We ran DD-r2SCAN + one-dimensional multiphonon theory with HSE06 coupling on an iridium-on-silicon substitution (Ir_Si) in beta-Si3N4 (P6_3/m) (total magnetic moment 0 μB for q = +1 and 1 μB for q = 0) (remark: depends on where the coupling is taken; such values missed their lab check badly, and real capture can be far faster) and found that its hole capture cross section by direct multiphonon emission at 300 K for the defect in charge state 0 is 1.1e-19 cm². We ran r2SCAN + one-dimensional multiphonon theory with HSE06 coupling on interstitial C in monoclinic HfO2 (P21/c) (net spin 1 μB at charge +1 and 0 μB at charge 0) (remark: near or past the s-wave limit, so it only shows fast capture; such values missed their lab check badly, and real capture can be far faster) and found that its direct MPE electron capture cross section at 300 K (initial charge +1) is 4.3e-14 cm². We ran DD-r2SCAN + one-dimensional multiphonon theory with HSE06 coupling on a strontium-on-gallium substitution (Sr_Ga) in wurtzite GaN (P6_3mc) (total magnetic moment 2 μB for q = +1 and 1 μB for q = 0) (remark: the carrier changes its orbital on the way; from an extrapolated curve; such values missed their lab check badly, and real capture can be far faster) and found that its hole capture cross section by direct multiphonon emission at 300 K for the defect in charge state 0 is 7.1e-15 cm². We ran HSE06 + one-dimensional multiphonon theory on Ni on Si's site in 4H-SiC (P63mc) (on the hexagonal site of Si, net spin 2 μB at charge 0 and 3 μB at charge -1) (remark: from an extrapolated curve; other routes probably dominate; such values missed their lab check badly, and real capture can be far faster) and found that its hole capture cross section by direct multiphonon emission at 300 K for the defect in charge state -1 is 3.5e-15 cm², its hole capture cross section by direct multiphonon emission at 150 K for the defect in charge state -1 is 5.6e-15 cm², its hole capture cross section by direct multiphonon emission at 450 K for the defect in charge state -1 is 3.5e-15 cm², its direct multiphonon hole capture coefficient at 300 K for the defect in charge state -1 is 3.2e-08 cm³/s and its apparent activation energy Eσ for hole capture at charge -1, from the cross-section near 300 K is -0.01 eV.